DFT results

Task: estimate the r2SCAN result for θ-CuAl<sub>2</sub> symmetric tilt grain boundary (112)[1-10] with substitutional Mo on Al sites (1.21 solute atoms per nm²) (remark: not checked against measurements; may include another fault beside the boundary; a lower structure may exist).
Answer: segregation energy from the same sort of site in bulk CuAl<sub>2</sub> (negative if bound) at the most stable site -0.74 eV